Simulation summary

the reaction Mo(CH2CHCH2)Cp(CO)2* + O* → Mo(CH2CHCH2)(CO)2* + cyclo[CH(O)CHCHCHCH]* on Mo(321) was studied in harmonic transition-state theory on rev-vdW-DF2 (remark: this method missed its lab check on barriers; the barrier may be far too high, as the path may not begin at the reactant's lowest pose; only an estimate, as no saddle converged), where its log10 of the forward reaction rate per site in s⁻¹ at unit coverages and 200 °C equals -29.3, its log10 of the forward reaction rate per site in s⁻¹ at unit coverages and 300 °C equals -21.7, its log10 of the forward reaction rate per site in s⁻¹ at unit coverages and 400 °C equals -16.4 and its log10 kb (s⁻¹ per site, unit coverages) at 300 °C equals -17.5.

the bond scission of adsorbed CHCO that gives CCO* and H* on copper (111) was studied in harmonic transition-state theory on RPBE//rev-vdW-DF2, where its base-10 logarithm of the forward reaction rate constant in s⁻¹ at 200 °C equals 4.3, its base-10 logarithm of the forward reaction rate constant in s⁻¹ at 300 °C equals 5.8, its base-10 logarithm of the forward reaction rate constant in s⁻¹ at 400 °C equals 6.9 and its log10 kb (s⁻¹ per site, unit coverages) at 300 °C equals 5.7.